Calculated properties

In experiments on O5 Ta2 (phase not stated), the refractive index is 2.28 (at 400 nm). r²SCAN shifted to the HSE06 gap predicts that O5 Ta2 [C2/m, no. 12] has an index of refraction at 589 nm for light polarized 16° from the c-axis of 1.83, a refractive index at 589 nm for light polarized along b of 1.88 and a real part of the refractive index at 589 nm with the electric field 24° off the a axis of 1.98.
r²SCAN+rVV10 shifted to the HSE06 gap predicts that Mn1 Sc1 Te3 Tl1 [Cmcm, no. 63] has a refractive index at 589 nm for light polarized along a of 4.58, a refractive index at 589 nm for light polarized along b of 3.73 and a refractive index at 589 nm for light polarized along c of 4.24.
r²SCAN shifted to the HSE06 gap with spin–orbit coupling predicts that Fr1 Sb1 Sn1 [P6₃mc, no. 186] has a refractive index for 589 nm light polarised normal to the c axis of 3.92 and a refractive index at 589 nm for light polarized along c of 3.12.
r²SCAN+U shifted to the HSE06 gap predicts that Ba1 F6 Mo1 Tl1 [P3̄1c, no. 163] has a refractive index for 589 nm light polarised normal to the c axis of 1.73 and a refractive index at 589 nm for light polarized along c of 1.74.
r²SCAN+U shifted to the HSE06 gap gives Ca1 Mo1 O3 [P1̄, no. 2] a real part of the refractive index at 589 nm with the electric field 44° off the a axis of 2.10, a n (λ = 589 nm, E nearly ⊥ ab) of 2.49 and a n(589 nm) at 42° from the b axis of 2.64.
r²SCAN shifted to the HSE06 gap predicts that O24 P6 Sb2 Ti3 [R3, no. 146] has a refractive index for 589 nm light polarised normal to the c axis of 1.93 and a refractive index at 589 nm for light polarized along c of 1.90.
r²SCAN+rVV10 shifted to the HSE06 gap gives Br6 Ir1 Na1 Rb1 [P312, no. 149] a refractive index for 589 nm light polarised normal to the c axis of 1.94 and a refractive index at 589 nm for light polarized along c of 1.56.
r²SCAN shifted to the HSE06 gap predicts that Ba2 Ce1 N6 Ta2 [I4/mmm, no. 139] has a refractive index for 589 nm light polarised normal to the c axis of 3.74 and a refractive index at 589 nm for light polarized along c of 3.26.
r²SCAN shifted to the HSE06 gap gives LuCm(PO₄)₂ [I4̄m2, no. 119] a refractive index for 589 nm light polarised normal to the c axis of 1.76 and a refractive index at 589 nm for light polarized along c of 1.83.
r²SCAN shifted to the HSE06 gap predicts that As2 Ca1 Cs3 O8 [C2/m, no. 12] has a real part of the refractive index at 589 nm with the electric field 43° off the a axis of 0.47, a refractive index at 589 nm for light polarized along b of 1.68 and an index of refraction at 589 nm for light polarized 35° from the c-axis of 1.74.
r²SCAN+rVV10 shifted to the HSE06 gap predicts that C₁₀H₆BrNO₂ [P1̄, no. 2] has a real part of the refractive index at 589 nm with the electric field 20° off the a axis of 1.57, a n(589 nm) at 46° from the b axis of 2.02 and a n(589 nm) at 49° from the b axis of 3.14.
r²SCAN+rVV10 shifted to the HSE06 gap gives Cl3 Na2 Tl1 [Pmc2₁, no. 26] a refractive index at 589 nm for light polarized along a of 1.87, a refractive index at 589 nm for light polarized along b of 1.86 and a refractive index at 589 nm for light polarized along c of 1.88.
r²SCAN+rVV10 shifted to the HSE06 gap gives Bi2 Cl1 Rh1 S4 [C2/m, no. 12] a n (λ = 589 nm, E nearly ⊥ ab) of 3.47, a real part of the refractive index at 589 nm with the electric field 3° off the a axis of 4.14 and a refractive index at 589 nm for light polarized along b of 5.14.
r²SCAN+U+rVV10 shifted to the HSE06 gap gives Hg1 I6 Mn1 Na2 [R3, no. 146] a refractive index for 589 nm light polarised normal to the c axis of 2.29 and a refractive index at 589 nm for light polarized along c of 2.21.
r²SCAN shifted to the HSE06 gap gives B2 C2 Mg1 [Pnnm, no. 58] a refractive index at 589 nm for light polarized along a of 3.27, a refractive index at 589 nm for light polarized along b of 2.55 and a refractive index at 589 nm for light polarized along c of 3.02.
r²SCAN+rVV10 shifted to the HSE06 gap predicts that Br3 N1 Sm1 Tb1 [C2/m, no. 12] has a real part of the refractive index at 589 nm with the electric field 22° off the a axis of 2.12, a refractive index at 589 nm for light polarized along b of 2.16 and an index of refraction at 589 nm for light polarized 53° from the c-axis of 2.19.
r²SCAN shifted to the HSE06 gap gives Gd1 H1 S1 [P6₃/mmc, no. 194] a refractive index for 589 nm light polarised normal to the c axis of 2.78 and a refractive index at 589 nm for light polarized along c of 2.69.
r²SCAN shifted to the HSE06 gap gives B12 H12 Zr1 [C2/c, no. 15] a refractive index at 589 nm for light polarized along b of 0.35, a real part of the refractive index at 589 nm with the electric field 15° off the a axis of 1.68 and an index of refraction at 589 nm for light polarized 13° from the c-axis of 1.95.
r²SCAN+U shifted to the HSE06 gap predicts that Li1 Mo3 O16 P3 [P1̄, no. 2] has a real part of the refractive index at 589 nm with the electric field 26° off the a axis of 1.91, an index of refraction at 589 nm for light polarized 31° from the c-axis of 1.96 and a n(589 nm) at 36° from the b axis of 2.08.
r²SCAN shifted to the HSE06 gap predicts that Al1 Co1 Ga1 S4 [P4₁22, no. 91] has a refractive index for 589 nm light polarised normal to the c axis of 2.78 and a refractive index at 589 nm for light polarized along c of 2.99.
r²SCAN+U+rVV10 shifted to the HSE06 gap gives Cl8 Rb2 V3 [C2/m, no. 12] a refractive index at 589 nm normal to the bc plane of 1.71, a refractive index at 589 nm for light polarized along c of 1.72 and a refractive index at 589 nm for light polarized along b of 1.72.
r²SCAN shifted to the HSE06 gap predicts that Ba4AlSbO8 [Cmmm] has a refractive index at 589 nm for light polarized along a of 1.97, a refractive index at 589 nm for light polarized along b of 1.98 and a refractive index at 589 nm for light polarized along c of 1.96.
r²SCAN+rVV10 shifted to the HSE06 gap gives I4 Li1 Sc1 [C2/m, no. 12] an index of refraction at 589 nm for light polarized 59° from the c-axis of 2.23, a refractive index at 589 nm for light polarized along b of 2.32 and a real part of the refractive index at 589 nm with the electric field 31° off the a axis of 2.40.
r²SCAN+rVV10 shifted to the HSE06 gap predicts that C17H16ClCuN3O2 [P21] has a refractive index at 589 nm for light polarized along b of 1.62, a real part of the refractive index at 589 nm with the electric field 33° off the a axis of 1.82 and an index of refraction at 589 nm for light polarized 33° from the c-axis of 1.91.